Calculated properties

amorphous In-Ga-Zn oxide (In:Ga:Zn = 1:2:1), Ga atom (bonded to 4 O; 3.64 Å from the defect) at an O vacancy holding two H (charge +2; as one H on metal and a hydroxyl; the missing O was bonded to 2 Ga and 1 Zn; nearest metals Ga at 1.6 Å, Zn at 2.7 Å, Ga at 2.8 Å, Ga at 2.8 Å and Ga at 3.1 Å)
functional: r2SCAN
remark: not checked against measurements; a learned potential made the glass; without the cell's charged background, about 0.2 eV higher per unit of positive charge; with the core hole its sign may differ
Ga 1s XPS binding energy shift (initial-state approximation) referenced to the mean of all Ga sites in the defect-free film: 0.00 eV
Ga 1s BE shift (initial state only, same atom, defective minus pristine): -0.30 eV

alpha-quartz silica, Ge dopant on a Si site paired with a Sn dopant on a Si site, charge -1, spin 1/2, about C1 symmetry, nucleus: O with 1 Si at 1.59 Å and 1 Sn at 2.02 Å, 2.02 Å from the atom with the most spin
functional: PBEsol on HSE06 geometries
remark: a lower, rearranged state exists; the sign means little, as η is near 1
¹⁷O quadrupolar coupling constant CQ: 3.65 MHz

Be substituting for Zr in amorphous Zr41Si11N48, averaged over sites
functional: PBEsol on r2SCAN geometries
remark: not checked against measurements; a learned potential made the glass; only 1 site gave a value; sites were chosen for an easy hop of the host's atom
E_bind to an adjacent Zr vacancy (> 0 for attraction): -0.65 eV
difference in vacancy-mediated diffusion activation energy from Zr self-diffusion, taken as barrier difference less vacancy binding energy: -0.46 eV

zinc-blende SiGe in F-43m, Pt dopant on a Si site, an ordered alloy, charge +1, spin 1/2, about C3v symmetry, nucleus: Si with 4 Ge at 2.39 to 2.41 Å, 4.02 Å from the atom with the most spin, mean of 3 alike
functional: DD-PBE0 on HSE06 geometries
remark: sensitive to the k-mesh
net unpaired spin inside the atomic Voronoi polyhedron: 0.038 electrons

transition state in the aqueous cleavage of the Hf-O bond of Hf(OH)3-OZr(OH)3 (a cluster model of doped or mixed HfO2) by water, 3 further explicit waters, in pure water, hydrolysis; at this point: Hf-O breaks
functional: B3LYP-D4/C-PCM
imaginary frequency (absolute value): 74 cm⁻¹

aniline adsorbed on GaAs(110), with one OH on each top Ga and one H on each top As, molecular adsorption, coverage 0.74 nm⁻²
functional: r2SCAN+rVV10
remark: the clean slab may have lower forms; a bond of the surface opens
min. d(H···O), H-bond with the adsorbed molecule's N-H as the donor: 1.92 Å
largest Δd(C-N) on adsorption: -0.018 Å
largest Δd(N-H) on adsorption: 0.013 Å

Cl_O defect in a-In-Ga-Zn-O with a cation ratio of In:Ga:Zn = 4:2:3, Fermi level at the CB minimum, reservoirs ½Cl2 and ½O2
functional: HSE06
remark: a learned potential made the glass; not checked against measurements; some of its traps are shallow in r2SCAN, and may ionise in a larger cell
standard deviation of the formation energy over sites, charge state -1: 0.77 eV

amorphous oxide of Ga and Zn in the atomic ratio 1:1, O atom (of a hydroxyl; neighbours Zn at 1.99 Å (which has 4 O), Zn at 2.01 Å (4 O), Zn at 2.18 Å (3 O); H at 0.992 Å; 0.99 Å from the defect) at interstitial H (charge -1; as a hydroxyl; nearest metals Zn at 2.3 Å, Zn at 2.5 Å, Zn at 2.6 Å, Zn at 2.6 Å and Ga at 2.8 Å)
functional: r2SCAN ΔSCF
remark: a learned potential made the glass; metals trap two of the electrons; without the cell's charged background, about 0.2 eV higher per unit of positive charge
O 1s chemical shift in binding energy, referenced to the average of all O sites in the defect-free film: 0.28 eV

orthorhombic hafnium oxide in Pca21, Y dopant on a Hf site paired with an O-site vacancy, charge 0, spin 1/2, on the O site with 3 Hf at a mean 2.10 Å, about C1 symmetry, nucleus: Hf with 6 O at 2.03 to 2.20 Å, with the most spin
functional: PBEsol on HSE06 geometries
remark: the electron may be partly the host's own
net unpaired spin inside the atomic Voronoi polyhedron: 0.231 electrons

unterminated amorphous Al2O3, one impact of a neutral 5 eV H atom, normal incidence, impact parameters 0.79 Å to O (0.6 Å deep) and 0.88 Å to Al (1.2 Å deep), slab at 0 K, depth measured from the topmost host atom, positive inward
functional: r2SCAN molecular dynamics
remark: one trajectory, not a mean; a learned potential made the glass
Ek(slab) after 0.3 fs: 0.00 eV
Ek(slab) after 2.3 fs: 0.00 eV
Ek(slab) after 4.3 fs: 0.00 eV
Ek(slab) after 6.4 fs: 0.02 eV
Ek(slab) after 9.1 fs: 0.30 eV
Ek(slab) after 10.1 fs: 0.54 eV

wurtzite gallium nitride, Mn dopant on a Ga site paired with a P dopant on a N site, charge +2, spin 1, about C3v symmetry, nucleus: N with 1 Mn at 1.80 Å and 3 Ga at 2.02 to 2.04 Å, 1.8 Å from the atom with the most spin, mean of 3 alike
functional: r2SCAN on HSE06 geometries
remark: in a test radical the isotropic part was over 25% off the all-electron value
isotropic ¹⁴N hfcc: -2.04 MHz
¹⁴N anisotropic hyperfine constant b (A∥ = a + 2b): -1.68 MHz

decomposition of surface-bound CH3CH2I to surface-bound CH2CH2I and H on Mo(110) with 5.3 coadsorbed Br atoms per nm², A = 1.12 nm²
functional: r2SCAN+rVV10//rev-vdW-DF2
remark: not checked against measurements; the layer rearranges into a higher form than its reference, and a lower one may exist; an adsorbed state may be short-lived
ΔE of reaction with adsorbates at infinite separation: 0.12 eV

adsorbate-free Ru(0001), band of the skeletal bend at Ru bonded to C and 9 Ru (mixed with the skeletal bend at CH2 bonded to C and three Ru; antisymmetric Ru-C stretch of CH2 bonded to C and three Ru; one mode per cell) at the reacting site after the step ZnEt2 → ZnEt* + Et*, simulation cell of 1.0 nm²
functional: PBEsol
remark: such values missed their lab check in r2SCAN+rVV10; the product may have lower forms
harm. freq.: 332 cm⁻¹

transformation of S(O)2(OH)(OOH) plus SiH3(GeH3) into H2SO4 plus GeH2(OH)(SiH3) under aqueous conditions, un-ionized molecules at 1 M in pure water, without explicit solvation
functional: ωB97M-V/C-PCM//B3LYP-D4
remark: checked against only a few measurements
change in Gibbs energy on reaction at 25 °C: -365.8 kJ/mol

bare Ag(111) substrate, ordered monolayer of the phosphonic acid C8H19O3P (R-PO(OH)2 → RPO3* + H2, R = octyl), packing density 3.97 molecules/nm², 2 per supercell
functional: rev-vdW-DF2
remark: this kind of calculation missed its lab check; such tilts were far too large
tail tilt ⟨θ⟩ from the surface normal: 45.5 °

W_Zn-H complex near the a-Al2O3/a-InGaZn4O7 interface, a-InGaZn4O7 side of interface 1, d = 2.7 Å
functional: HSE06
remark: one site in one model; not checked against measurements
H binding energy at fixed charge state q = +4 (free-atom reference, positive = bound): 0.77 eV

vapor-phase conversion of ZrCl4 and SiF4 into ZrCl3F and SiClF3 by exchange of ligands
functional: CCSD(T)//ωB97X-D3(BJ)
remark: not checked against measurements
molar reaction enthalpy ΔrH at T = 298 K: 41.9 kJ/mol

SiHCl3 adsorbed on Si-terminated PtSi(011) (axes b < a < c) precovered with 3.8 CH2CHCH2 per nm², A = 1.58 nm²
functional: optB88-vdW//rev-vdW-DF2
remark: the same calculation in rev-vdW-DF2 missed its lab check on clean surfaces
ΔE_ads (negative for stable adsorption): -0.60 eV
adsorption energy difference from the bare surface (positive if weaker): -0.10 eV

gas-phase ligand exchange Co(tmeda)Cl2 + SiH2I2 → Co(tmeda)ClI + SiH2ClI, tmeda: tetramethylethylenediamine
functional: ωB97X-D3(BJ)
activation entropy relative to infinitely separated reactants at 298 K and 1 bar, quartet path: -199.5 J/(mol K)
ZPE(TS) − ZPE(reactants), quartet path, reactants at infinite separation: 4.6 kJ/mol

bare (110)-oriented NiAl surface, ordered monolayer of the carboxylic acid C7H6O2 (R-COOH → RCOO* + ½ H2, R = phenyl)
functional: rev-vdW-DF2
remark: this kind of calculation missed its lab check
optimal packing density in terms of energy per molecule, comparing 3.46 and 4.33: 4.33 molecules/nm²

amorphous In-Ga-Zn oxide (In:Ga:Zn = 4:1:1), O atom (bonded to 2 In and 1 Ga; to 2 In, 1 Ga and 1 Zn without the defect; 2.37 Å from the defect) at an O vacancy (charge +2; the missing O was bonded to 4 In; nearest metals In at 2.2 Å, In at 2.4 Å, In at 2.5 Å, In at 2.7 Å and In at 3.6 Å)
functional: r2SCAN
remark: not checked against measurements; a learned potential made the glass; without the cell's charged background, about 0.2 eV higher per unit of positive charge; with the core hole its sign may differ
O 1s XPS binding energy shift (initial-state approximation) referenced to the mean of all O sites in the defect-free film: 0.34 eV
O 1s BE shift (initial state only, same atom, defective minus pristine): 0.42 eV

HfF4 (100), reaction Hf* + en(g) → Hf(en)* (en = ethylenediamine) at a top Hf atom (originally bonded to 6 F), cell area 1.52 nm²
functional: rev-vdW-DF2//r2SCAN+rVV10
remark: not checked against measurements
ΔE_rxn for the ligand-uptake step: -2.61 eV

O vacancy with Mg in place of Hf beside it near the interface of amorphous HfO2 on amorphous SiO2, a-HfO2 side of interface 1, d = 1.2 Å
functional: HSE06
remark: one site in one model; the glass itself may hold the carrier; a nearby site is lower; a lower state of another sort isn't counted; this method missed its lab check
0/-2 trap level above the valence band edge of amorphous HfO2: 4.90 eV

In_i in amorphous CaMgSi2O6, mean of per-cell minimum-energy sites
functional: HSE06 on r2SCAN geometries
remark: not checked against measurements; a learned potential made the glass
E(+3/+1) - E_VBM: 2.94 eV
E(+1/0) - E_VBM: 4.89 eV